We ran SOGGA on hexagonal Zr2AgAuZn2 (P-6m2, no. 187) and found that its bulk modulus is 130 GPa.
We ran SevenNet-0 (machine-learned potential) on YHfB4 (Immm) and found that its bulk modulus is 199 GPa.
We ran PET-OMat-S (machine-learned potential) on Au2In (Fd-3m) and found that its bulk modulus is 87 GPa.
We ran SOGGA on SrSF (C2/m) and found that its bulk modulus is 55 GPa.
When InAl3N3Sb (Pm) is calculated with HSE06, the bulk modulus is 76 GPa.
We ran PET-OMat-S (machine-learned potential) on tetragonal Cr2PtAu5 (I4/mmm, no. 139) and found that its bulk modulus is 117 GPa.
When orthorhombic MoRu (Pmma, no. 51) is calculated with PBEsol, the bulk modulus is 304 GPa.
We ran PBEsol on orthorhombic ZnSbSe (Pmn21, no. 31) and found that its bulk modulus is 60 GPa.
We ran PBEsol on orthorhombic CuGaSTe (I212121, no. 24) and found that its bulk modulus is 68 GPa.
We ran MACE-MPA-0+D3(BJ) (machine-learned potential) on monoclinic Sr2AgAuO4 (C2/m, no. 12) and found that its bulk modulus is 82 GPa.
We ran PBEsol on Sr4Sc4In3Ga (I4mm) and found that its bulk modulus is 37 GPa.
When tetragonal AgCuTl2S4 (I-4, no. 82) is calculated with PET-OMAD-S (machine-learned potential), the bulk modulus is 61 GPa.